DFT results

Compound	Case	Theory	Remark	Result
amorphous HfO2 with 6.7 OH per nm²	reaction CHO2* + H2O → HCOOH + OH* at a full inhibitor layer of HCOOH (bound by HCOOH + OH* → CHO2* + H2O; 6.7 per nm²), 1.19 nm² cell, gas at 10 Pa	transition-state theory on optB88-vdW//r2SCAN+rVV10	r2SCAN+rVV10 missed its lab check on layers' densities and losses; a higher saddle may lie on the way; an unconfirmed saddle; one patch of a glass that a learned potential made; with estimated vibrations	Arrhenius activation energy of the reaction from the adsorbed state at 250 °C 1.28 eV; log10 of the first-order rate constant for reaction of the adsorbed species, in s⁻¹, at 250 °C 3.0; log kb (base 10, backward reaction, s⁻¹) at 250 °C 7.6; base-10 logarithm of the reactive sticking coefficient, 250 °C -8.1
model SiOCH: methylated a-SiO2, 2.8 Si-CH3 nm⁻², 1.4 OH nm⁻²	reaction [C2H3O2]* + CoCp(CO)2 → [C2H3O2]Co(C5H5)(CO)* + CO (CoCp(CO)2 = dicarbonyl(cyclopentadienyl)cobalt) at a full inhibitor layer of acetic acid (bound by AcOH + OH* → C2H3O2* + H2O; 0.7 per nm²), supercell area of 1.45 nm²	ωB97M-V//r2SCAN+rVV10	not checked against measurements; its electronic state is in doubt; one patch of a glass that a learned potential made; the slab may have a lower form	TS energy relative to separated reactants 1.06 eV; activation barrier from the adsorbed state 1.88 eV
clean TiN (100) facet	reaction Ru(cymene)(chd) → Ru(cymene)* + chd* (Ru(cymene)(chd) = (1,3-cyclohexadiene)(p-cymene)ruthenium) at a full inhibitor layer of aniline (bound by aniline → C6H6N* + ½ H2; 4.5 per nm²), less one molecule per cell,, 1.78 nm² slab cell, gas phase at 10 Pa	transition-state theory on optB88-vdW//r2SCAN+rVV10	not checked against measurements; a structure isn't fully relaxed; from a constrained structure, not a true saddle; its electronic state is in doubt; the final products' energy is unknown; the inhibitors move aside, over an unknown barrier; with estimated vibrations	log10(net TOF / s⁻¹) at 150 °C, without competing reactions -56.2; log10(net TOF / s⁻¹) at 250 °C, without competing reactions -46.0; log10(net TOF / s⁻¹) at 350 °C, without competing reactions -39.0
clean (0001) facet of Ru	reaction Hf(NMe2)4 → C8H23HfN4* + H* (by C-H scission; Hf(NMe2)4 = tetrakis(dimethylamido)hafnium) at a full inhibitor layer of p-toluidine (bound by toluidine → C7H8N* + ½ H2; 1.9 per nm²), less one molecule per cell,, 1.57 nm² slab cell, gas phase at 10 Pa	transition-state theory on optB88-vdW//r2SCAN+rVV10	not checked against measurements; with estimated vibrations	Arrhenius activation energy of the reaction from the adsorbed state at 250 °C 0.33 eV; log10 of the first-order rate constant for reaction of the adsorbed species, in s⁻¹, at 250 °C 9.9; log kb (base 10, backward reaction, s⁻¹) at 250 °C 5.8; base-10 logarithm of the reactive sticking coefficient, 250 °C 0.0
clean (110) facet of W	reaction [C4H9S]* + Mo(cht)(CO)3 → [C4H9S]Mo(cht)(CO)2* + CO (Mo(cht)(CO)3 = tricarbonyl(cycloheptatriene)molybdenum) at a full inhibitor layer of butanethiol (bound by BuSH → C4H9S* + ½ H2; 6.1 per nm²), supercell area of 1.48 nm²	rev-vdW-DF2//r2SCAN+rVV10	not checked against measurements; from a constrained structure, not a true saddle; its electronic state is in doubt	activation barrier from the adsorbed state 8.32 eV